We ran DFT (r2SCAN) on Au$_{3}$Os$_{7}$Ta$_{20}$ (Amm2, orthorhombic) and found that its atomic volume is 16.9 Å³ per atom.
We ran DFT (r2SCAN) on Sc$_{16}$O$_{25}$ (P1, triclinic) (nonmagnetic calculation) and found that its ρ is 3.85 g/cm3 and its E$_{coh}$ is 7.04 eV/atom.
We ran r2SCAN+rVV10 on Y2Zn2TaN5 (P21/m) and found that its ΔE$_{f}$ is -1.24 eV/atom.
We ran DFT (r2SCAN) on WN$_{2}$ (tungsten dinitride) (P$\bar{6}$m2, hexagonal) and found that its ΔE$_{f}$ is -0.34 eV/atom.
When VFe$_{3}$SeS$_{3}$ (Cc, monoclinic) is calculated with r2SCAN+D4, the ΔE$_{f}$ is -0.65 eV/atom.
When a (221) slab of Ga$_{8}$Co$_{5}$ (P4/mmm, tetragonal) is calculated with DFT (r2SCAN), the specific surface energy is 1.50 J m⁻².
We ran r2SCAN+DMFT at 600 K on La2NiN2 (I4/mmm) (double counting: following, bands: r2scan, kelvin: 600) and found that its spectral weight on magnetic ions normalised to the total at the poorer edge of the DMFT energy gap, assigned 0 if there is no gap or a broad band sets it is 0.00 %.
When ZnTa2N4 (P4122) is calculated with DFT (r2SCAN), the ΔE$_{f}$ is -0.87 eV/atom.
When OsRe$_{4}$C (P$\bar{6}$m2, hexagonal) is calculated with DFT (r2SCAN), the ΔE$_{f}$ is -0.05 eV/atom.
When Nb$_{3}$TaC$_{4}$ (R$\bar{3}$m, rhombohedral) is calculated with DFT (r2SCAN), the atomic volume is 11.2 Å³ per atom.
We ran r2SCAN+U on LiMg$_{2}$Fe$_{3}$O$_{10}$B$_{2}$ (Pbam, orthorhombic) and found that its shear modulus of elasticity is 69 GPa and its modulus of elasticity is 181 GPa.
We ran r2SCAN+rVV10 on Ga$_{3}$InSb$_{4}$ (I$\bar{4}$2m, tetragonal) and found that its atomic volume is 29.9 Å³ per atom.
We ran DFT (r2SCAN) on CuCoVTiCa (R$\bar{3}$m, rhombohedral) and found that its ρ is 4.61 g/cm3, its formation energy with respect to competing phases is 115 meV/atom, its E$_{coh}$ is 4.10 eV/atom and its DOS at the Fermi level is 0.61 per eV per atom.
We ran r2SCAN+rVV10 on MoLi$_{3}$O$_{5}$ (R$\bar{3}$m, rhombohedral) and found that its ρ is 3.13 g/cm3, its formation energy with respect to competing phases is 114 meV/atom and its E$_{coh}$ is 4.86 eV/atom.
When In2W3N6 (P63/mcm) is calculated with DFT (r2SCAN), the total magnetic moment per atom is 0.00 μ_B/atom.
When PdCuRbF$_{5}$ (Imma, orthorhombic) is calculated with r2SCAN+U, the theoretical min. direct gap is 0.50 eV.